Crystal & Space group & Case & Functional & Remark & Result \\
\hline
Fr$_2$HgF$_6$ & Fm-3m & $\mathrm{V_{F}}^{×}$ defect, 36 atoms per supercell & MS-PBEl & doubtful: the average over energy may be far from the value at the Fermi level itself, and can even change the other way & density of electronic states g(E) within roughly 0.4 eV on either side of the Fermi level 0.601 states/eV per atom \\
In3Ga3P4Sb2 & P1 & - & SG4 & - & density of electronic states g(E) within roughly 0.4 eV on either side of the Fermi level 0.080 states/eV per atom \\
Ge$_7$C & Pmm2 & $\mathrm{P_{Ge}}$ defect (site 2 of 5), 14.3% P-doped & HSE06 & - & density of electronic states g(E) within roughly 0.4 eV on either side of the Fermi level 0.168 states/eV per atom \\
MgCo6GaC2 & Fm-3m & neutral Mg vacancy, 40-atom cell & v2-sregTM & - & density of electronic states g(E) within roughly 0.4 eV on either side of the Fermi level 0.681 states/eV per atom; spin polarisation in the vicinity of the Fermi level -1.86 %; net spin magnetization integrated over the cell 14.59 Bohr magnetons; maximum site-projected spin moment 0.748 Bohr magnetons \\
La$_6$SnO$_{12}$ & R-3 & $\mathrm{O_{i}}^{×}$ defect, 38 atoms per supercell & HSE03 & - & density of electronic states g(E) within roughly 0.4 eV on either side of the Fermi level 0.667 states/eV per atom \\
Y$_2$Rh$_3$Au & R-3m & $\mathrm{Cd_{Au}}$ defect, substituted fraction x = 1/4 & HISS & - & density of electronic states g(E) within roughly 0.4 eV on either side of the Fermi level 0.575 states/eV per atom \\
Ca5MgGa2 & Fmmm & - & r²SCAN+SOC & - & density of electronic states g(E) within roughly 0.4 eV on either side of the Fermi level 0.827 states/eV per atom \\
Ta$_2$NbNi$_3$Al$_6$ & Cm & $\mathrm{Ni_{Al}}^{×}$ defect (site 1 of 6), 36 atoms per supercell & HSE06 & - & density of electronic states g(E) within roughly 0.4 eV on either side of the Fermi level 0.459 states/eV per atom \\
Sr2Mg4SnGe3 & C222 & Na substituting for Sr, 1 in 6 & HSE06 & - & density of electronic states g(E) within roughly 0.4 eV on either side of the Fermi level 0.212 states/eV per atom \\
Al$_4$Hf$_2$ZrC$_6$ & R-3m & $\mathrm{Zr_{Hf}}^{×}$ defect, 52 atoms per supercell & PBEsol & doubtful & density of electronic states g(E) within roughly 0.4 eV on either side of the Fermi level 0.139 states/eV per atom \\
Ba$_4$SrB$_3$N$_6$ & Im-3m & $\mathrm{V_{N}}^{×}$ defect, 28 atoms per supercell & r²SCAN & - & density of electronic states g(E) within roughly 0.4 eV on either side of the Fermi level 0.383 states/eV per atom \\
BaAuIn2Ge & I4mm & - & r²SCAN & - & density of electronic states g(E) within roughly 0.4 eV on either side of the Fermi level 0.332 states/eV per atom \\